Si₂Cl₆ on trimethylsilylated α-cristobalite SiO₂(101) (2.4 OSiMe3 and 2.4 OH per nm²), coverage 0.61 × 10¹⁴ cm⁻², molecular state | ωB97M-V//r²SCAN+rVV10 (remark: not checked against measurements; distant slab atoms move, so it may depend on the cell's size; one of several forms of this termination) | adsorption energy (negative if bound): -0.59 eV